Relaxed structures from a DFT study of N on Si's site at the C core of the basal 90° Shockley partial in SiC (P63mc)

They can include metastable forms and reference structures, such as a clean host or a free molecule. Learned potentials proposed many of the starting structures, and made any amorphous part.

The defect in the dipole's cell (C448NSi447, charge -1), relaxed in r2SCAN:
896
Lattice="19.5527 -20.1928 -1.5565 17.7566 20.1928 1.5522 0 0 12.3107" pbc="T T T"
C 17.582 -17.965 -0.014
Si 19.375 -17.343 -0.011
C 19.456 -15.449 -0.013
Si 15.94 -14.796 -0.011
Si 21.245 -14.823 -0.016
C 15.969 -12.906 -0.011
C 21.282 -12.919 -0.017
Si 14.204 -12.277 -0.009
Si 19.511 -12.287 -0.014
Si 24.852 -12.305 -0.025
C 14.201 -10.404 -0.009
C 19.517 -10.395 -0.012
C 24.862 -10.392 -0.018
Si 12.424 -9.793 -0.008
Si 17.738 -9.765 -0.01
Si 23.081 -9.753 -0.015
Si 28.432 -9.756 -0.02
C 12.404 -7.921 -0.011
C 17.714 -7.873 -0.008
C 23.072 -7.842 -0.011
C 28.442 -7.826 -0.011
Si 8.881 -7.391 -0.021
Si 14.162 -7.283 -0.007
Si 19.483 -7.24 -0.009
Si 24.855 -7.196 -0.01
Si 30.236 -7.203 -0.019
C 8.88 -5.566 -0.037
C 14.117 -5.411 -0.004
C 19.428 -5.35 -0.007
C 24.826 -5.284 -0.004
C 30.263 -5.285 -0.022
Si 10.593 -4.879 -0.009
Si 5.414 -4.82 -0.009
Si 15.858 -4.748 -0.005
Si 21.193 -4.706 -0.009
Si 32.086 -4.688 -0.011
Si 26.617 -4.617 0.03
C 10.338 -3.009 0
C 5.487 -2.934 -0.005
C 15.752 -2.86 0
C 21.078 -2.811 -0.012
C 32.17 -2.783 -0.016
N 8.85 -2.687 -0.017
Si 13.957 -2.252 -0.001
Si 3.802 -2.234 0.018
Si 19.255 -2.198 -0.006
Si 24.638 -2.117 0.012
Si 30.38 -2.108 -0.029
C 13.807 -0.367 0.026
C 19.054 -0.313 -0.004
C 36.02 -0.303 -0.006
Si 12.02 0.251 0.042
C 26.563 -2.684 0.091
C 4.071 -0.343 0.066
Si 5.962 0.251 0.115
Si 27.17 0.534 0.372
Si 9.437 0.149 1.041
C 8.124 -3.13 1.261
Si 25.078 0.531 1.404
C 8.952 2.092 1.381
C 20.235 -17.98 1.531
C 22.12 -15.465 1.524
C 16.807 -15.433 1.527
Si 18.585 -14.809 1.525
Si 23.921 -14.849 1.514
C 13.326 -12.887 1.53
C 18.621 -12.912 1.525
C 23.951 -12.935 1.515
Si 16.855 -12.281 1.527
Si 22.177 -12.294 1.521
C 11.548 -10.42 1.532
C 16.856 -10.399 1.528
C 22.187 -10.392 1.524
C 27.539 -10.401 1.518
Si 9.772 -9.822 1.534
Si 15.079 -9.776 1.53
Si 20.405 -9.761 1.527
Si 25.759 -9.751 1.521
C 9.762 -7.965 1.527
C 15.056 -7.895 1.53
C 20.386 -7.861 1.53
C 25.76 -7.827 1.527
Si 11.518 -7.324 1.53
Si 16.815 -7.256 1.531
Si 22.162 -7.224 1.529
Si 27.548 -7.185 1.532
C 6.243 -5.491 1.528
C 11.489 -5.462 1.529
C 16.762 -5.372 1.533
C 22.113 -5.329 1.531
C 27.557 -5.265 1.546
Si 8.022 -4.952 1.481
Si 13.217 -4.786 1.525
Si 18.515 -4.725 1.531
Si 23.887 -4.675 1.533
Si 29.386 -4.654 1.532
C 2.898 -2.873 1.546
C 13.099 -2.903 1.511
C 18.4 -2.833 1.533
C 23.77 -2.781 1.535
C 29.458 -2.758 1.533
Si 6.418 -2.376 1.496
Si 11.308 -2.292 1.494
Si 16.592 -2.216 1.536
Si 21.931 -2.176 1.532
Si 33.126 -2.173 1.528
C 1.356 -0.317 1.549
C 21.69 -0.294 1.53
C 33.367 -0.281 1.501
Si 19.89 0.327 1.539
Si 35.17 0.336 1.524
Si 29.93 0.392 1.525
C 3.355 2.196 1.546
C 14.38 2.181 1.543
C 19.723 2.219 1.54
Si 10.731 2.749 1.494
Si 5.186 2.798 1.534
Si 16.148 2.821 1.541
Si 21.466 2.862 1.54
Si 31.86 2.892 1.544
C 5.248 4.703 1.528
C 10.683 4.665 1.522
C 16.066 4.714 1.539
C 21.394 4.746 1.546
C 31.922 4.777 1.544
Si 7.057 5.317 1.5
Si 12.463 5.316 1.532
Si 17.835 5.354 1.542
C 7.075 7.241 1.521
C 12.442 7.232 1.536
C 17.798 7.251 1.543
C 28.426 7.315 1.546
Si 10.653 7.859 1.532
Si 16.012 7.871 1.542
Si 21.34 7.882 1.547
C 10.658 9.779 1.538
C 16.008 9.767 1.544
C 21.327 9.758 1.546
C 26.642 9.764 1.546
Si 14.23 10.404 1.542
Si 19.558 10.394 1.546
Si 24.863 10.367 1.547
C 24.86 12.227 1.545
C 14.255 12.312 1.546
C 19.573 12.284 1.548
Si 16.044 12.931 1.548
Si 21.349 12.894 1.548
Si 27.662 -2.094 1.608
C 11.169 -0.415 1.557
C 16.394 -0.33 1.557
Si 3.168 0.302 1.562
Si 14.571 0.285 1.577
C 30.085 2.285 1.559
C 24.911 2.382 1.552
Si 26.663 2.986 1.604
C 26.665 4.841 1.576
Si 23.145 5.398 1.553
Si 28.426 5.452 1.55
C 23.117 7.275 1.551
Si 26.65 7.907 1.553
C 16.102 14.825 1.551
C 21.393 14.776 1.551
Si 17.901 15.451 1.552
C 18.017 17.347 1.557
Si 16.268 17.995 1.553
C 6.768 -0.538 1.732
C 28.159 -0.241 1.738
C 8.309 -0.544 2.395
Si 8.814 -2.375 2.852
Si 7.952 2.712 2.938
C 8.88 -5.512 3.046
Si 24.678 -2.121 3.044
C 24.408 -0.239 3.001
C 30.825 -0.25 3.015
Si 22.551 0.357 3.049
C 7.953 4.647 3.014
C 17.578 -17.965 3.065
Si 19.371 -17.342 3.067
C 19.453 -15.448 3.065
Si 15.95 -14.783 3.067
Si 21.242 -14.822 3.061
C 15.975 -12.898 3.068
C 21.28 -12.919 3.06
Si 14.207 -12.278 3.07
Si 19.509 -12.287 3.064
Si 24.854 -12.309 3.051
C 14.203 -10.406 3.07
C 19.516 -10.395 3.066
C 24.864 -10.394 3.06
Si 12.427 -9.796 3.07
Si 17.737 -9.766 3.068
Si 23.082 -9.754 3.063
Si 28.433 -9.755 3.06
C 12.409 -7.927 3.066
C 17.713 -7.873 3.07
C 23.073 -7.842 3.067
C 28.443 -7.825 3.071
Si 8.883 -7.362 3.064
Si 14.162 -7.281 3.066
Si 19.481 -7.24 3.069
Si 24.856 -7.197 3.066
Si 30.237 -7.202 3.074
C 14.117 -5.405 3.063
C 19.426 -5.351 3.071
C 24.828 -5.287 3.068
C 30.266 -5.286 3.083
Si 5.419 -4.83 3.072
Si 10.609 -4.833 3.055
Si 15.856 -4.744 3.068
Si 21.19 -4.708 3.07
Si 32.093 -4.695 3.075
Si 26.62 -4.619 3.075
C 5.535 -2.953 3.06
C 10.569 -2.94 3.058
C 15.74 -2.852 3.066
C 21.071 -2.816 3.07
C 32.19 -2.801 3.08
C 26.57 -2.687 3.078
Si 3.815 -2.252 3.073
Si 13.935 -2.248 3.065
Si 19.251 -2.199 3.072
Si 30.418 -2.112 3.07
C 3.99 -0.354 3.103
C 13.69 -0.366 3.129
C 19.044 -0.316 3.072
C 36.01 -0.302 3.075
Si 5.788 0.229 3.125
Si 0.516 0.321 3.092
Si 17.244 0.31 3.083
Si 32.57 0.359 3.052
C 6.074 2.126 3.051
C 11.656 2.123 3.07
C 17.068 2.204 3.078
C 22.353 2.244 3.081
C 32.713 2.254 3.077
C 27.528 2.373 3.15
Si 2.492 2.83 3.088
Si 13.444 2.781 3.079
Si 18.821 2.842 3.077
Si 24.069 2.925 3.102
Si 34.489 2.87 3.076
Si 29.278 2.995 3.094
C 13.374 4.684 3.074
C 18.739 4.729 3.08
C 24.029 4.795 3.103
C 29.301 4.846 3.085
Si 9.757 5.281 3.054
Si 15.153 5.335 3.078
Si 20.498 5.37 3.083
Si 25.782 5.438 3.11
Si 31.071 5.433 3.083
C 9.756 7.215 3.069
C 15.121 7.241 3.08
C 20.462 7.259 3.085
C 25.768 7.303 3.096
Si 7.977 7.869 3.063
Si 13.331 7.862 3.078
Si 18.682 7.876 3.083
Si 23.992 7.895 3.091
Si 29.31 7.913 3.086
C 13.332 9.771 3.081
C 18.672 9.764 3.084
C 23.98 9.758 3.087
Si 11.554 10.423 3.078
Si 16.899 10.4 3.083
Si 22.207 10.38 3.086
C 11.571 12.348 3.083
C 16.922 12.298 3.086
C 22.21 12.255 3.087
Si 23.983 12.844 3.082
Si 18.703 12.918 3.087
Si 13.37 12.953 3.083
C 18.759 14.807 3.091
C 13.417 14.854 3.086
Si 20.547 15.426 3.091
Si 15.229 15.468 3.089
C 15.338 17.367 3.09
Si 18.924 17.98 3.098
Si 11.806 0.221 3.158
Si 27.878 0.561 3.445
Si 8.365 0.203 4.248
C 8.071 -3.015 4.487
Si 29.974 0.537 4.473
C 8.801 2.081 4.479
C 20.235 -17.979 4.604
C 22.119 -15.464 4.597
C 16.805 -15.435 4.606
Si 18.585 -14.81 4.605
Si 23.921 -14.848 4.586
C 13.322 -12.892 4.609
C 18.621 -12.913 4.604
C 23.951 -12.934 4.589
Si 16.855 -12.28 4.607
Si 22.177 -12.294 4.598
C 11.548 -10.415 4.61
C 16.855 -10.397 4.608
C 22.187 -10.391 4.602
C 27.538 -10.401 4.594
Si 9.771 -9.816 4.61
Si 15.079 -9.773 4.608
Si 20.405 -9.759 4.604
Si 25.759 -9.749 4.599
C 9.763 -7.957 4.603
C 15.053 -7.889 4.608
C 20.387 -7.858 4.607
C 25.759 -7.825 4.605
Si 11.521 -7.322 4.599
Si 16.814 -7.253 4.608
Si 22.164 -7.221 4.606
Si 27.544 -7.175 4.61
C 6.26 -5.471 4.608
C 11.498 -5.459 4.591
C 16.758 -5.369 4.609
C 22.119 -5.324 4.608
C 27.534 -5.241 4.624
Si 8.024 -4.876 4.57
Si 13.236 -4.795 4.606
Si 18.513 -4.725 4.609
Si 23.898 -4.668 4.606
Si 29.341 -4.603 4.608
C 2.917 -2.867 4.622
C 13.169 -2.917 4.611
C 18.394 -2.833 4.609
C 23.804 -2.766 4.598
C 29.34 -2.629 4.605
Si 11.402 -2.361 4.626
Si 6.397 -2.302 4.606
Si 16.588 -2.217 4.61
Si 21.941 -2.174 4.602
Si 33.137 -2.174 4.611
C 1.374 -0.318 4.638
C 16.4 -0.331 4.618
C 21.691 -0.294 4.579
C 33.368 -0.282 4.607
Si 14.586 0.284 4.63
Si 19.889 0.326 4.6
Si 35.169 0.336 4.617
Si 25.118 0.384 4.6
C 3.373 2.188 4.627
C 14.393 2.18 4.614
C 19.718 2.218 4.615
C 24.958 2.281 4.633
C 30.143 2.388 4.623
Si 10.682 2.685 4.583
Si 5.211 2.778 4.613
Si 16.155 2.822 4.616
Si 21.459 2.862 4.617
Si 31.894 2.934 4.618
C 10.653 4.625 4.6
C 5.257 4.688 4.604
C 16.07 4.714 4.616
C 21.391 4.747 4.622
C 31.941 4.806 4.62
Si 7.066 5.296 4.574
Si 12.449 5.297 4.609
Si 17.837 5.355 4.619
Si 23.139 5.411 4.63
Si 28.426 5.442 4.634
C 7.078 7.229 4.596
C 12.434 7.22 4.614
C 17.798 7.251 4.621
C 23.113 7.283 4.629
C 28.425 7.309 4.628
Si 10.651 7.858 4.608
Si 16.013 7.871 4.619
Si 21.338 7.885 4.626
Si 26.65 7.906 4.633
C 10.658 9.779 4.615
C 16.008 9.767 4.621
C 21.326 9.76 4.626
C 26.642 9.763 4.626
Si 14.231 10.407 4.619
Si 19.557 10.394 4.624
Si 24.866 10.373 4.625
C 24.864 12.239 4.623
C 14.254 12.314 4.622
C 19.572 12.284 4.626
Si 16.045 12.932 4.625
Si 21.348 12.894 4.626
C 16.102 14.826 4.628
C 21.393 14.775 4.628
Si 17.901 15.452 4.63
C 18.015 17.35 4.636
Si 16.265 17.995 4.632
Si 27.379 -2.065 4.674
C 6.615 -0.407 4.667
Si 3.197 0.295 4.661
Si 26.669 2.968 4.677
C 26.663 4.828 4.652
C 11.025 -0.532 4.824
C 26.894 -0.234 4.799
C 9.486 -0.55 5.504
Si 8.978 -2.381 5.989
C 17.583 -17.965 6.14
Si 19.375 -17.343 6.144
C 19.456 -15.449 6.142
Si 15.94 -14.796 6.144
Si 21.246 -14.824 6.139
C 15.968 -12.905 6.145
C 21.282 -12.919 6.138
Si 14.204 -12.275 6.146
Si 19.511 -12.287 6.142
Si 24.85 -12.303 6.127
C 14.201 -10.402 6.147
C 19.516 -10.394 6.143
C 24.862 -10.391 6.137
Si 12.425 -9.789 6.148
Si 17.737 -9.763 6.146
Si 23.08 -9.752 6.14
Si 28.432 -9.755 6.135
C 12.405 -7.916 6.147
C 17.713 -7.871 6.147
C 23.072 -7.841 6.144
C 28.442 -7.826 6.144
Si 8.88 -7.351 6.136
Si 14.162 -7.279 6.149
Si 19.482 -7.239 6.146
Si 24.855 -7.196 6.145
Si 30.236 -7.202 6.136
C 8.886 -5.501 6.115
C 19.426 -5.349 6.148
C 30.263 -5.285 6.134
Si 10.639 -4.881 6.148
Si 5.422 -4.812 6.146
Si 21.192 -4.706 6.146
Si 32.086 -4.688 6.144
C 5.517 -2.926 6.148
C 21.075 -2.811 6.143
C 32.17 -2.783 6.14
Si 19.25 -2.199 6.149
Si 30.38 -2.108 6.127
C 19.053 -0.314 6.149
C 24.232 -0.263 6.104
C 36.023 -0.304 6.15
C 30.647 -0.217 6.08
Si 22.487 0.348 6.129
Si 32.503 0.37 6.125
C 11.687 2.127 6.13
Si 7.959 2.724 6.07
Si 13.461 2.794 6.146
C 7.957 4.652 6.11
C 13.38 4.691 6.15
Si 9.758 5.288 6.134
C 9.757 7.219 6.145
Si 7.976 7.871 6.137
C 14.118 -5.403 6.152
C 24.826 -5.284 6.151
Si 15.861 -4.746 6.152
Si 26.617 -4.617 6.185
C 10.653 -3.051 6.155
C 15.76 -2.856 6.156
C 26.562 -2.684 6.247
Si 13.972 -2.252 6.16
Si 3.817 -2.238 6.171
Si 24.637 -2.117 6.167
C 13.783 -0.364 6.176
C 4.072 -0.346 6.219
Si 11.988 0.232 6.216
Si 0.514 0.321 6.166
Si 17.237 0.308 6.16
C 6.104 2.142 6.169
C 17.064 2.202 6.158
C 22.344 2.243 6.152
C 27.515 2.35 6.229
C 32.701 2.255 6.156
Si 2.491 2.832 6.161
Si 18.82 2.838 6.157
Si 24.064 2.929 6.156
Si 29.269 2.943 6.177
Si 34.485 2.867 6.158
C 18.739 4.727 6.159
C 24.027 4.797 6.161
C 29.294 4.816 6.171
Si 15.157 5.339 6.153
Si 20.498 5.369 6.162
Si 25.781 5.437 6.184
Si 31.064 5.423 6.161
C 15.123 7.242 6.156
C 20.462 7.258 6.164
C 25.768 7.302 6.173
Si 13.333 7.862 6.152
Si 18.682 7.877 6.161
Si 23.992 7.897 6.169
Si 29.31 7.917 6.164
C 13.334 9.769 6.156
C 18.672 9.764 6.163
C 23.982 9.762 6.165
Si 11.556 10.418 6.155
Si 16.899 10.4 6.161
Si 22.211 10.386 6.164
C 11.577 12.337 6.161
C 16.922 12.299 6.164
C 22.217 12.264 6.164
Si 18.704 12.919 6.165
Si 23.992 12.859 6.162
Si 13.373 12.951 6.163
C 18.762 14.81 6.168
C 13.423 14.85 6.168
Si 20.552 15.429 6.17
Si 15.233 15.467 6.168
C 15.346 17.365 6.172
Si 18.936 17.979 6.175
Si 5.953 0.243 6.264
Si 27.17 0.534 6.527
Si 9.412 0.214 7.351
Si 8.036 -4.867 7.645
C 8.096 -3.017 7.591
Si 25.078 0.531 7.56
C 8.966 2.112 7.553
Si 7.055 5.324 7.645
C 20.236 -17.98 7.685
C 22.121 -15.464 7.678
C 16.807 -15.433 7.682
Si 18.586 -14.808 7.68
Si 23.923 -14.848 7.667
C 13.324 -12.885 7.686
C 18.621 -12.912 7.68
C 23.952 -12.933 7.669
Si 16.855 -12.281 7.682
Si 22.178 -12.293 7.676
C 11.546 -10.413 7.688
C 16.855 -10.397 7.683
C 22.187 -10.391 7.679
C 27.538 -10.4 7.672
Si 9.769 -9.809 7.688
Si 15.079 -9.774 7.686
Si 20.404 -9.76 7.682
Si 25.758 -9.75 7.676
C 9.759 -7.945 7.681
C 15.055 -7.892 7.687
C 20.385 -7.86 7.685
C 25.76 -7.827 7.682
Si 11.521 -7.32 7.693
Si 16.815 -7.254 7.688
Si 22.161 -7.224 7.684
Si 27.548 -7.184 7.687
C 6.264 -5.457 7.686
C 11.497 -5.459 7.7
C 16.76 -5.369 7.691
C 22.112 -5.329 7.686
C 27.557 -5.265 7.701
Si 13.228 -4.781 7.694
Si 18.514 -4.725 7.689
Si 23.886 -4.675 7.688
Si 29.386 -4.654 7.687
C 2.926 -2.869 7.713
C 13.152 -2.893 7.703
C 18.397 -2.833 7.692
C 23.77 -2.781 7.69
C 29.457 -2.758 7.688
Si 6.402 -2.352 7.702
Si 11.381 -2.297 7.696
Si 16.588 -2.217 7.702
Si 21.93 -2.176 7.687
Si 33.127 -2.173 7.682
C 11.164 -0.406 7.746
C 1.363 -0.317 7.706
C 16.396 -0.331 7.707
C 21.69 -0.294 7.684
C 33.368 -0.281 7.656
Si 3.175 0.3 7.722
Si 14.577 0.281 7.73
Si 19.889 0.326 7.693
Si 35.171 0.336 7.679
Si 29.93 0.393 7.68
C 3.357 2.194 7.699
C 14.379 2.179 7.699
C 19.722 2.219 7.695
C 30.085 2.286 7.715
C 24.911 2.382 7.708
Si 5.186 2.797 7.687
Si 10.75 2.766 7.66
Si 16.148 2.821 7.697
Si 21.466 2.862 7.695
Si 31.86 2.892 7.7
C 5.248 4.703 7.678
C 10.686 4.673 7.675
C 16.066 4.714 7.695
C 21.394 4.746 7.701
C 26.665 4.841 7.732
C 31.922 4.778 7.699
Si 12.467 5.32 7.688
Si 17.835 5.354 7.697
Si 23.145 5.399 7.709
Si 28.426 5.454 7.706
C 7.073 7.245 7.669
C 12.443 7.233 7.691
C 17.797 7.251 7.699
C 23.117 7.277 7.707
C 28.425 7.318 7.702
Si 10.653 7.86 7.686
Si 16.012 7.871 7.697
Si 21.34 7.884 7.703
Si 26.649 7.91 7.709
C 10.658 9.78 7.692
C 16.008 9.767 7.699
C 21.329 9.762 7.703
C 26.641 9.769 7.703
Si 14.23 10.405 7.697
Si 19.559 10.396 7.702
Si 24.866 10.379 7.703
C 24.865 12.246 7.701
C 14.255 12.312 7.701
C 19.576 12.287 7.703
Si 16.046 12.932 7.703
Si 21.352 12.898 7.704
C 16.105 14.826 7.707
C 21.399 14.78 7.706
Si 17.905 15.451 7.709
C 18.027 17.347 7.716
Si 16.274 17.994 7.71
Si 27.662 -2.093 7.763
Si 26.663 2.987 7.759
C 6.754 -0.511 7.903
C 28.159 -0.241 7.893
C 8.271 -0.497 8.617
Si 7.924 2.757 9.106
C 17.578 -17.965 9.22
Si 19.371 -17.342 9.222
C 19.454 -15.448 9.219
Si 15.95 -14.783 9.222
Si 21.244 -14.822 9.216
C 15.975 -12.898 9.223
C 21.281 -12.918 9.216
Si 14.206 -12.277 9.226
Si 19.51 -12.287 9.22
Si 24.854 -12.306 9.207
C 14.202 -10.405 9.226
C 19.516 -10.395 9.221
C 24.864 -10.393 9.215
Si 12.427 -9.794 9.227
Si 17.737 -9.766 9.223
Si 23.081 -9.753 9.218
Si 28.432 -9.755 9.215
C 12.409 -7.926 9.226
C 17.713 -7.874 9.225
C 23.072 -7.842 9.222
C 28.442 -7.825 9.227
Si 8.88 -7.34 9.218
Si 14.162 -7.279 9.226
Si 19.481 -7.24 9.224
Si 24.855 -7.197 9.222
Si 30.236 -7.203 9.229
C 8.873 -5.48 9.205
C 14.116 -5.404 9.23
C 19.426 -5.352 9.227
C 24.828 -5.287 9.223
C 30.265 -5.286 9.239
Si 5.433 -4.816 9.242
Si 10.607 -4.816 9.224
Si 15.856 -4.744 9.233
Si 21.191 -4.708 9.225
Si 32.093 -4.695 9.23
Si 26.62 -4.619 9.23
C 10.565 -2.924 9.228
C 15.741 -2.855 9.244
C 21.071 -2.816 9.225
C 32.189 -2.801 9.234
C 26.57 -2.688 9.233
Si 8.821 -2.315 9.194
Si 19.251 -2.2 9.229
Si 24.678 -2.121 9.199
Si 30.418 -2.112 9.225
C 19.045 -0.316 9.226
C 36.011 -0.302 9.23
C 24.408 -0.239 9.156
C 30.825 -0.25 9.17
Si 0.517 0.321 9.247
Si 17.245 0.31 9.238
Si 22.55 0.357 9.204
Si 32.57 0.36 9.207
C 6.064 2.142 9.21
C 11.656 2.138 9.228
C 17.068 2.204 9.234
C 22.353 2.243 9.236
C 32.713 2.254 9.232
Si 2.493 2.83 9.242
Si 13.444 2.789 9.239
Si 18.821 2.842 9.232
Si 34.489 2.87 9.231
Si 29.278 2.996 9.249
C 7.947 4.678 9.156
C 13.377 4.69 9.23
C 18.739 4.729 9.235
C 29.3 4.847 9.24
Si 9.756 5.291 9.21
Si 15.154 5.338 9.234
Si 20.498 5.371 9.239
Si 31.07 5.435 9.238
C 9.757 7.222 9.223
C 15.122 7.243 9.235
C 20.462 7.26 9.24
Si 7.976 7.871 9.215
Si 13.332 7.864 9.233
Si 18.682 7.878 9.238
Si 23.992 7.899 9.245
Si 29.308 7.917 9.242
C 13.333 9.773 9.236
C 18.673 9.765 9.24
C 23.982 9.764 9.242
Si 11.553 10.424 9.233
Si 16.9 10.401 9.238
Si 22.212 10.389 9.242
C 11.571 12.349 9.238
C 16.924 12.3 9.241
C 22.219 12.268 9.242
Si 18.706 12.92 9.243
Si 23.994 12.869 9.24
Si 13.37 12.954 9.239
C 18.766 14.81 9.247
C 13.418 14.854 9.241
Si 20.557 15.429 9.25
Si 15.23 15.469 9.244
C 15.339 17.367 9.245
C 5.569 -2.938 9.277
Si 3.835 -2.247 9.26
Si 13.936 -2.249 9.263
C 13.726 -0.366 9.28
C 3.997 -0.349 9.269
Si 5.796 0.245 9.305
Si 11.876 0.239 9.334
C 27.528 2.373 9.305
Si 24.069 2.925 9.257
C 24.029 4.795 9.258
Si 25.781 5.439 9.265
C 25.768 7.304 9.251
Si 18.94 17.979 9.258
Si 27.878 0.561 9.6
Si 8.392 0.271 10.416
Si 29.974 0.537 10.628
C 8.751 2.173 10.628
Si 23.922 -14.846 10.744
C 23.952 -12.933 10.746
C 9.762 -7.963 10.749
C 21.691 -0.294 10.735
Si 10.661 2.69 10.748
Si 7.064 5.307 10.73
C 20.234 -17.978 10.76
C 22.12 -15.462 10.754
C 16.805 -15.435 10.761
Si 18.585 -14.81 10.76
C 13.322 -12.893 10.764
C 18.621 -12.913 10.759
Si 16.855 -12.281 10.762
Si 22.178 -12.293 10.754
C 11.548 -10.418 10.764
C 16.856 -10.398 10.763
C 22.187 -10.391 10.757
C 27.537 -10.402 10.75
Si 9.772 -9.82 10.76
Si 15.079 -9.774 10.764
Si 20.405 -9.76 10.76
Si 25.758 -9.749 10.754
C 15.055 -7.892 10.764
C 20.387 -7.859 10.762
C 25.759 -7.825 10.761
Si 11.516 -7.319 10.758
Si 16.815 -7.255 10.765
Si 22.164 -7.221 10.761
Si 27.543 -7.175 10.766
C 6.264 -5.473 10.772
C 11.486 -5.455 10.757
C 16.761 -5.372 10.767
C 22.119 -5.324 10.763
C 27.534 -5.241 10.78
Si 8.033 -4.88 10.766
Si 13.222 -4.792 10.773
Si 18.514 -4.726 10.766
Si 23.898 -4.668 10.761
Si 29.341 -4.603 10.764
C 2.908 -2.865 10.783
C 13.103 -2.923 10.801
C 18.399 -2.834 10.768
C 23.805 -2.766 10.754
C 29.34 -2.629 10.76
Si 6.451 -2.281 10.842
Si 11.302 -2.317 10.824
Si 16.594 -2.216 10.775
Si 21.942 -2.174 10.757
Si 33.136 -2.174 10.764
Si 27.379 -2.065 10.829
C 6.643 -0.386 10.847
C 1.372 -0.316 10.795
C 16.409 -0.33 10.776
C 33.368 -0.282 10.762
Si 3.196 0.299 10.82
Si 14.597 0.289 10.791
Si 19.888 0.326 10.756
Si 35.168 0.337 10.772
Si 25.118 0.384 10.755
C 3.37 2.192 10.784
C 14.394 2.185 10.772
C 19.718 2.218 10.77
C 24.958 2.281 10.789
C 30.143 2.388 10.778
Si 5.207 2.787 10.774
Si 16.155 2.825 10.772
Si 21.459 2.862 10.772
Si 31.894 2.935 10.773
Si 26.669 2.968 10.832
C 10.653 4.636 10.755
C 5.256 4.695 10.761
C 16.071 4.717 10.772
C 21.392 4.747 10.777
C 26.662 4.828 10.807
C 31.941 4.806 10.775
Si 12.447 5.302 10.765
Si 17.838 5.356 10.774
Si 23.138 5.411 10.784
Si 28.426 5.443 10.789
C 7.077 7.236 10.751
C 12.435 7.225 10.769
C 17.799 7.252 10.776
C 23.113 7.284 10.783
C 28.425 7.31 10.782
Si 10.651 7.861 10.764
Si 16.013 7.872 10.774
Si 21.338 7.887 10.78
Si 26.649 7.908 10.786
C 10.657 9.781 10.77
C 16.008 9.768 10.776
C 21.327 9.764 10.779
C 26.641 9.765 10.778
Si 14.231 10.407 10.774
Si 19.559 10.397 10.779
Si 24.867 10.379 10.78
C 24.866 12.248 10.778
C 14.255 12.315 10.778
C 19.576 12.288 10.781
Si 16.045 12.932 10.78
Si 21.354 12.9 10.783
C 16.103 14.827 10.782
C 21.404 14.782 10.787
Si 17.903 15.453 10.785
C 18.018 17.35 10.79
Si 16.267 17.995 10.786
C 8.152 -3.012 10.943
C 11.121 -0.47 10.935
C 26.894 -0.234 10.954
C 9.698 -0.244 11.5
C 30.647 -0.217 12.235
Si 7.947 2.748 12.229
C 24.232 -0.263 12.259
Si 0.511 0.322 12.321
Si 17.238 0.31 12.319
Si 22.487 0.348 12.284
Si 32.503 0.37 12.28
C 11.69 2.143 12.286
C 6.095 2.152 12.33
C 17.065 2.204 12.314
C 22.344 2.243 12.307
C 32.701 2.255 12.311
Si 2.49 2.834 12.317
Si 13.457 2.804 12.301
Si 18.821 2.839 12.312
Si 24.064 2.929 12.311
Si 29.269 2.943 12.332
Si 34.485 2.867 12.313
C 7.953 4.671 12.273
C 13.382 4.699 12.305
C 18.739 4.728 12.314
C 24.027 4.797 12.316
C 29.294 4.815 12.326
Si 9.757 5.291 12.291
Si 15.157 5.342 12.309
Si 20.498 5.369 12.317
Si 25.781 5.436 12.339
Si 31.064 5.422 12.316
C 9.758 7.222 12.301
C 15.124 7.245 12.312
C 20.462 7.258 12.318
C 25.768 7.301 12.327
Si 7.976 7.87 12.295
Si 13.333 7.862 12.308
Si 18.682 7.877 12.316
Si 23.992 7.895 12.322
Si 29.31 7.915 12.319
C 13.334 9.77 12.311
C 18.672 9.765 12.317
C 23.981 9.759 12.317
Si 11.555 10.419 12.311
Si 16.899 10.4 12.316
Si 22.211 10.385 12.319
C 11.576 12.337 12.316
C 16.922 12.299 12.318
C 22.218 12.264 12.32
Si 18.704 12.919 12.32
Si 23.994 12.858 12.321
Si 13.372 12.951 12.319
C 18.762 14.81 12.323
C 13.423 14.85 12.323
Si 20.551 15.431 12.326
Si 15.232 15.467 12.323
C 15.344 17.365 12.325
Si 18.93 17.981 12.331
C 27.515 2.35 12.384
